Calculated properties

r2SCAN+rVV10 on rescaled rev-vdW-DF2 geometries run on Al/Ir-terminated IrAl(110) with one Ir atom 2.3 Å below the surface replaced by Mo (remark: the same calculation in rev-vdW-DF2 missed its lab check on pure metals) finished: formation energy of substitutional Mo on the Ir site (referenced to the elemental solids) = 2.59 eV, E_seg (vs. equivalent site 4.4 Å deep, negative when this site is preferred) = 0.20 eV
rev-vdW-DF2 run on As_Ir substitutional defect in the outermost plane of the stepped Ir(211) facet (remark: this method missed its lab check on pure metals) finished: E_form(As_Ir) with respect to AsH3(g) − 3/2 H2(g) and solid Ir = -2.64 eV, E_seg (vs. equivalent site 4.6 Å deep, negative when this site is preferred) = -3.40 eV
BEEF-vdW on rescaled rev-vdW-DF2 geometries run on Si-terminated CoSi2(111) with one Co atom 3.8 Å below the surface replaced by Br (remark: the same calculation in rev-vdW-DF2 missed its lab check on pure metals; the thin clean slab is slightly more stable with its upper planes slid) finished: substitution energy with Br referenced to HBr(g) − ½ H2(g) and Co to ferromagnetic bulk Co = 4.29 eV
BEEF-vdW on rescaled rev-vdW-DF2 geometries run on Co/Si-terminated CoSi(100) with one Si atom 4.4 Å below the surface replaced by In (remark: the same calculation in rev-vdW-DF2 missed its lab check on pure metals; the clean slab may be magnetic) finished: E_form(In_Si) with respect to InH3(g) − 3/2 H2(g) and solid Si = 0.75 eV
RPBE on rescaled rev-vdW-DF2 geometries run on Al in place of one Si atom 0.4 Å below the Sc-terminated ScSi(010) surface, axes c < a < b (remark: the same calculation in rev-vdW-DF2 missed its lab check on pure metals; run without spin, though it may be magnetic) finished: formation energy of substitutional Al on the Si site (referenced to the elemental solids) = 0.58 eV
rev-vdW-DF2 run on substitutional P at the Ni site 0.3 Å below the Ni/Si-terminated NiSi(111) surface, b < a < c setting, P relaxes off-site (remark: this method missed its lab check on pure metals) finished: E_f(P_Ni) vs. PH3(g) − 3/2 H2(g) and FM solid Ni = 0.13 eV, E_seg (vs. equivalent site 4.0 Å deep, negative when this site is preferred) = -2.13 eV
rev-vdW-DF2 run on substitutional S at a top-layer Si site of the Si-terminated tetragonal MoSi2(112) surface, S moves off-site on relaxation (remark: this method missed its lab check on pure metals) finished: substitution energy of S for Si (S referenced to gas-phase H2S minus H2, Si to solid Si) = -0.75 eV, E_seg (vs. equivalent site 4.4 Å deep, negative when this site is preferred) = -1.46 eV
r2SCAN+rVV10 on rescaled rev-vdW-DF2 geometries run on Hf substituting for one Cu atom at a depth of 5.4 Å in Cu(100) (remark: the same calculation in rev-vdW-DF2 missed its lab check on pure metals) finished: formation energy of substitutional Hf on the Cu site (referenced to the elemental solids) = 0.29 eV
rev-vdW-DF2 run on Si-terminated ZrSi2(021) with one Zr atom 1.1 Å below the surface replaced by N, axes c < a < b, N relaxes off the site (remark: this method missed its lab check on pure metals; metastable, as a structure with a displaced host atom lies lower) finished: E_form(N_Zr) with respect to NH3(g) − 3/2 H2(g) and solid Zr = 3.25 eV, E_seg (vs. equivalent site 4.6 Å deep, negative when this site is preferred) = -1.17 eV
rev-vdW-DF2 run on Si-terminated Mo3Si(110) with one Si atom in the surface plane replaced by Ta (remark: this method missed its lab check on pure metals) finished: formation energy of substitutional Ta on the Si site (referenced to the elemental solids) = 2.33 eV, E_seg (vs. equivalent site 3.2 Å deep, negative when this site is preferred) = 0.65 eV
r2SCAN+rVV10 on rescaled rev-vdW-DF2 geometries run on Al-terminated RuAl(100) with one Al atom in the surface plane replaced by As (remark: the same calculation in rev-vdW-DF2 missed its lab check on pure metals) finished: E_form(As_Al) with respect to AsH3(g) − 3/2 H2(g) and solid Al = -0.44 eV, E_seg (vs. equivalent site 5.8 Å deep, negative when this site is preferred) = -0.38 eV
rev-vdW-DF2 run on Si-terminated NbSi2(10-12) with one Si atom in the surface plane replaced by Ti (remark: this method missed its lab check on pure metals) finished: formation energy of substitutional Ti on the Si site (referenced to the elemental solids) = 1.19 eV, E_seg (vs. equivalent site 4.1 Å deep, negative when this site is preferred) = 0.22 eV
rev-vdW-DF2 run on N in place of one Al atom in the top plane of the Al-terminated θ-CuAl2(001) surface, N relaxes off the site (remark: this method missed its lab check on pure metals) finished: E_form(N_Al) with respect to NH3(g) − 3/2 H2(g) and solid Al = 0.42 eV
RPBE on rescaled rev-vdW-DF2 geometries run on Al/Ni-terminated NiAl(110) with one Ni atom 2.1 Å below the surface replaced by P (remark: the same calculation in rev-vdW-DF2 missed its lab check on pure metals) finished: E_f(P_Ni) vs. PH3(g) − 3/2 H2(g) and FM solid Ni = 1.74 eV, E_seg (vs. equivalent site 4.2 Å deep, negative when this site is preferred) = -0.56 eV
BEEF-vdW on rescaled rev-vdW-DF2 geometries run on Ti in place of one Rh atom 0.5 Å below the Si-terminated MnP-type RhSi(011) surface, axes b < a < c (remark: the same calculation in rev-vdW-DF2 missed its lab check on pure metals) finished: formation energy of substitutional Ti on the Rh site (referenced to the elemental solids) = 1.05 eV, E_seg (vs. equivalent site 3.3 Å deep, negative when this site is preferred) = 0.21 eV
rev-vdW-DF2 run on As substituting for one W atom at a depth of 4.4 Å in W(110) (remark: this method missed its lab check on pure metals) finished: E_form(As_W) with respect to AsH3(g) − 3/2 H2(g) and solid W = 0.79 eV
r2SCAN+rVV10 on rescaled rev-vdW-DF2 geometries run on single substitutional Br impurity in the surface plane of Pd(111), Br moves off-site on relaxation (remark: the same calculation in rev-vdW-DF2 missed its lab check on pure metals) finished: Br_Pd defect formation energy with chemical potentials fixed by gas-phase HBr minus ½ H2 for Br and the elemental solid for Pd = -0.73 eV, E_seg (vs. equivalent site 4.5 Å deep, negative when this site is preferred) = -2.34 eV
r2SCAN+rVV10 on rescaled rev-vdW-DF2 geometries run on Ge substituting for one Rh atom at a depth of 3.7 Å in Rh(100) (remark: the same calculation in rev-vdW-DF2 missed its lab check on pure metals) finished: formation energy of substitutional Ge on the Rh site (referenced to the elemental solids) = -0.67 eV
RPBE on rescaled rev-vdW-DF2 geometries run on B in place of one W atom 1.2 Å below the Si-terminated tetragonal WSi2(112) surface, B relaxes off the site (remark: the same calculation in rev-vdW-DF2 missed its lab check on pure metals; metastable, as a structure with a displaced host atom lies lower) finished: E_form(B_W) with respect to BH3(g) − 3/2 H2(g) and solid W = 2.79 eV, E_seg (vs. equivalent site 5.1 Å deep, negative when this site is preferred) = -0.80 eV
rev-vdW-DF2 run on Ag in place of one Nb atom 2.2 Å below the Nb(110) surface (remark: this method missed its lab check on pure metals) finished: formation energy of substitutional Ag on the Nb site (referenced to the elemental solids) = 1.01 eV, E_seg (vs. equivalent site 4.6 Å deep, negative when this site is preferred) = 0.54 eV
BEEF-vdW on rescaled rev-vdW-DF2 geometries run on single substitutional Ni impurity in the surface plane of Ru(10-10) (remark: the same calculation in rev-vdW-DF2 missed its lab check on pure metals) finished: formation energy of substitutional Ni with respect to elemental solid Ru and ferromagnetic bulk Ni = -0.33 eV, E_seg (vs. equivalent site 4.6 Å deep, negative when this site is preferred) = -0.64 eV
r2SCAN+rVV10 on rescaled rev-vdW-DF2 geometries run on Si-terminated C54 TiSi2(111) slab with Mg substituted at one Si site 0.6 Å below the surface, Mg relaxes to an off-site position, axes chosen so that a < b < c (remark: the same calculation in rev-vdW-DF2 missed its lab check on pure metals; the clean surface is partly reconstructed) finished: formation energy of substitutional Mg on the Si site (referenced to the elemental solids) = 0.74 eV, E_seg (vs. equivalent site 4.4 Å deep, negative when this site is preferred) = -0.64 eV
r2SCAN+rVV10 on rescaled rev-vdW-DF2 geometries run on Ge in place of one Ni atom in the top plane of the ferromagnetic Ni(100) surface (remark: the same calculation in rev-vdW-DF2 missed its lab check on pure metals) finished: E_sub (Ge from Ge(s), Ni to FM Ni(s)) = -1.66 eV, E_seg (vs. equivalent site 5.2 Å deep, negative when this site is preferred) = -0.84 eV
rev-vdW-DF2 run on C in place of one Co atom in the top plane of the ferromagnetic Co(0001) surface, C moves off-site on relaxation (remark: this method missed its lab check on pure metals) finished: formation energy of substitutional C from gaseous CH4, yielding 2 H2(g) and ferromagnetic bulk Co = 2.76 eV, E_seg (vs. equivalent site 4.0 Å deep, negative when this site is preferred) = -0.71 eV
rev-vdW-DF2 run on Si-terminated PtSi(011) with one Si atom in the surface plane replaced by Cl, b < a < c setting, Cl relaxes off-site (remark: this method missed its lab check on pure metals; metastable, as the impurity lies lower away from the site) finished: Cl_Si defect formation energy with chemical potentials fixed by gas-phase HCl minus ½ H2 for Cl and the elemental solid for Si = -0.05 eV, E_seg (vs. equivalent site 5.1 Å deep, negative when this site is preferred) = -3.07 eV
BEEF-vdW on rescaled rev-vdW-DF2 geometries run on Sn substituting for one Mo atom at a depth of 1.4 Å in Mo(100) (remark: the same calculation in rev-vdW-DF2 missed its lab check on pure metals) finished: energy to substitute tin for molybdenum, with solid α-tin and solid molybdenum as reservoirs = 0.51 eV, E_seg (vs. equivalent site 4.6 Å deep, negative when this site is preferred) = -0.57 eV
rev-vdW-DF2 run on single Ag_Si defect 3.0 Å beneath the Si-terminated NiSi2(111) surface (remark: this method missed its lab check on pure metals) finished: formation energy of substitutional Ag on the Si site (referenced to the elemental solids) = 0.59 eV, E_seg (vs. equivalent site 4.6 Å deep, negative when this site is preferred) = 0.06 eV
DFT (r2SCAN) run on zinc in place of an tungsten atom in amorphous WN, average over sites (remark: not checked against measurements; a learned potential made the glass) finished: substitution energy relative to bulk Zn and bulk W = 0.93 eV
rev-vdW-DF2 run on O in place of one Ti atom 4.2 Å below the TiN(100) surface, O moves off-site on relaxation (remark: this method missed its lab check on pure metals; run without spin, though it may be magnetic) finished: substitution energy of O for Ti (O referenced to gas-phase H2O minus H2, Ti to solid Ti) = 6.75 eV
rev-vdW-DF2 run on Al-terminated Al3Ta(110) with one Ta atom 4.0 Å below the surface replaced by In (remark: this method missed its lab check on pure metals) finished: E_form(In_Ta) with respect to InH3(g) − 3/2 H2(g) and solid Ta = 0.38 eV
r2SCAN+rVV10 on rescaled rev-vdW-DF2 geometries run on Ga in place of one Si atom 3.1 Å below the Ni-terminated δ-Ni2Si(100) surface, axes b < a < c (remark: the same calculation in rev-vdW-DF2 missed its lab check on pure metals; the clean slab may be magnetic) finished: E_form(Ga_Si) with respect to GaH3(g) − 3/2 H2(g) and solid Si = -0.86 eV
r2SCAN+rVV10 on rescaled rev-vdW-DF2 geometries run on Al/Sc-terminated (111) face of Al3Sc with one palladium atom substituted at a top-layer aluminum site (remark: the same calculation in rev-vdW-DF2 missed its lab check on pure metals) finished: formation energy of substitutional Pd on the Al site (referenced to the elemental solids) = -0.55 eV, E_seg (vs. equivalent site 4.9 Å deep, negative when this site is preferred) = 0.32 eV